{"compound": "AgAu4BaSn2", "space_group": "R-3m, no. 166", "method": "r2SCAN", "perceptual lightness L*": 83, "a* coordinate in CIELAB color space": 2, "b* (CIELAB color)": 5, "metric chroma C*ab": 5}
{"compound": "Y3IrIn3Si2", "space_group": "P-62m", "method": "r2SCAN", "perceptual lightness L*": 75, "a* coordinate in CIELAB color space": 4, "b* (CIELAB color)": -3, "metric chroma C*ab": 5}
{"compound": "Hf2KS4", "space_group": "P2/m, no. 10", "method": "r2SCAN+rVV10", "perceptual lightness L*": 48, "a* coordinate in CIELAB color space": 2, "b* (CIELAB color)": -20, "metric chroma C*ab": 20}
{"compound": "BaPd4Zn8", "space_group": "I4/mmm", "method": "r2SCAN", "perceptual lightness L*": 85, "a* coordinate in CIELAB color space": -3, "b* (CIELAB color)": 13, "metric chroma C*ab": 13}
{"compound": "Cu5Y3", "space_group": "Cmcm, no. 63", "method": "r2SCAN", "perceptual lightness L*": 83, "a* coordinate in CIELAB color space": 2, "b* (CIELAB color)": 16, "metric chroma C*ab": 16}
{"compound": "CCo2SnY", "space_group": "Cmcm, no. 63", "method": "r2SCAN", "perceptual lightness L*": 76, "a* coordinate in CIELAB color space": 0.00, "b* (CIELAB color)": 3, "metric chroma C*ab": 3}
{"compound": "Al3Au5La2", "space_group": "Ibam, no. 72", "method": "r2SCAN", "perceptual lightness L*": 80, "a* coordinate in CIELAB color space": 1, "b* (CIELAB color)": 9, "metric chroma C*ab": 9}
{"compound": "GaLaMg2Sn", "space_group": "I4mm, no. 107", "method": "r2SCAN", "perceptual lightness L*": 77, "a* coordinate in CIELAB color space": 0.00, "b* (CIELAB color)": -1, "metric chroma C*ab": 1}
{"compound": "Ni3Zr2", "space_group": "Cmce, no. 64", "method": "r2SCAN", "perceptual lightness L*": 83, "a* coordinate in CIELAB color space": 0.00, "b* (CIELAB color)": 5, "metric chroma C*ab": 5}
{"compound": "NiRh4ZnAl2", "space_group": "P4/mmm", "method": "r2SCAN", "perceptual lightness L*": 81, "a* coordinate in CIELAB color space": 0.00, "b* (CIELAB color)": 3, "metric chroma C*ab": 3}
{"compound": "La2PtTe", "space_group": "P63/mmc", "method": "r2SCAN+rVV10", "perceptual lightness L*": 58, "a* coordinate in CIELAB color space": 8, "b* (CIELAB color)": -10, "metric chroma C*ab": 12}
{"compound": "C3La3W", "space_group": "Cmcm, no. 63", "method": "r2SCAN", "perceptual lightness L*": 70, "a* coordinate in CIELAB color space": 1, "b* (CIELAB color)": 3, "metric chroma C*ab": 3}
{"compound": "CrRuSiV", "space_group": "F-43m, no. 216", "method": "r2SCAN", "perceptual lightness L*": 80, "a* coordinate in CIELAB color space": -2, "b* (CIELAB color)": -3, "metric chroma C*ab": 4}
{"compound": "AgMg3Zn2", "space_group": "Cmmm, no. 65", "method": "r2SCAN", "perceptual lightness L*": 94, "a* coordinate in CIELAB color space": 1, "b* (CIELAB color)": 2, "metric chroma C*ab": 2}
{"compound": "Ag3Cu2Sr", "space_group": "P6/mmm, no. 191", "method": "r2SCAN", "perceptual lightness L*": 88, "a* coordinate in CIELAB color space": 3, "b* (CIELAB color)": 15, "metric chroma C*ab": 15}
{"compound": "NaHoPd6O8", "space_group": "Pm-3", "method": "r2SCAN", "perceptual lightness L*": 64, "a* coordinate in CIELAB color space": 12, "b* (CIELAB color)": 0.00, "metric chroma C*ab": 12}